Computed values

r2SCAN+rVV10//rev-vdW-DF2 predicts that MoI_ads on molybdenum (110) (remark: the same calculation in rev-vdW-DF2 missed its lab check; some starts fell apart, so it may be short-lived) has a formation energy, ΔE_form, using solid Mo, HI gas and H2 gas as references of -1.56 eV.